Crystal & Space group & Case & Method & Remark & Room-temperature resistivity [uOhm cm] & measured \\
\hline
Ag1 Au1 Sn2 & #164 & - & GGA-PBEsol & - & 11.1 & - \\
Mo1 Nb1 & #123 & periodic 3/3 multilayer & GGA-PBEsol & - & 6.0 & - \\
AlB2-type HfB2 & P6/mmm & - & GGA-PBEsol & doubtful & 4.7 & resistivity 10 μΩ cm \\
Ag2 Na1 & #227 & under biaxial strain of +1.5% in the (001) plane & GGA-PBEsol & - & 5.5 & - \\
aluminium (Al) & - & - & r²SCAN & - & 2.1 & resistivity 2.82 μΩ cm (fcc, 293 K) \\
white tin (elemental tin) & - & under biaxial strain of +2.4% in the (001) plane & GGA-PBEsol & - & 10.6 & unstrained Sn (body-centred tetragonal, I41/amd): resistivity 11.5 μΩ cm (298 K) \\
infinite-layer CaCuO₂ & - & under biaxial strain of +2% in the (100) plane & GGA-PBEsol & - & 7.6 & - \\
Co6 Ti1 W1 & #187 & - & GGA-PBEsol & - & 13.1 & - \\
CaF2-type cobalt disilicide & - & +1.5% strain applied along the [001] axis & r²SCAN & - & 9.1 & unstrained CoSi2 (Fm-3m): resistivity 15 μΩ cm (single crystal, 298 K, high residual resistivity from defects) \\
Ag1 Cu1 Sn1 & #216 & - & r²SCAN & - & 6.1 & - \\
TaWMoP3 & P3m1 & - & GGA-PBEsol & - & 17.8 & - \\
LuAl2 & Fd-3m & on the lattice of LaAl2 & r²SCAN & - & 27.8 & - \\
purple gold (AuAl₂) & - & at p = 7.5 GPa & r²SCAN & - & 5.4 & AuAl2 (face-centred cubic, Fm-3m) at ambient pressure: resistivity 7.9 μΩ cm \\
elemental tantalum (Ta) & #229 & - & r²SCAN & - & 14.4 & resistivity 12.45 μΩ cm (293 K) \\
Ba1 Ni2 P2 & #139 & - & GGA-PBEsol & - & 29.7 & - \\
Ag1 W3 & #221 & - & r²SCAN & - & 12.8 & - \\
MoP & P-6m2 & -1.5% uniaxial strain along [11-20] & GGA-PBEsol & - & 10.0 & - \\
A15 V3Sb & Pm-3n & - & GGA-PBEsol & doubtful & 89.3 & - \\
rock-salt zirconium(IV) carbide & - & - & GGA-PBEsol & - & 16.1 & resistivity 43 μΩ cm (before irradiation) \\
B2 ZrRu & Pm-3m & -1.5% biaxial strain in the (001) plane & GGA-PBEsol & - & 6.2 & - \\
Pd & Fm-3m & - & r²SCAN & doubtful & 9.7 & resistivity 10.8 μΩ cm (293 K) \\
Al3 Cu1 Pt1 & #156 & at the lattice parameters of CoCuAl₃ & GGA-PBEsol & - & 6.7 & - \\
NiRu & R-3m & - & GGA-PBEsol & - & 10.5 & - \\
AlB2-type TiB2 & P6/mmm & - & r²SCAN & - & 6.8 & resistivity 9 μΩ cm (298 K) \\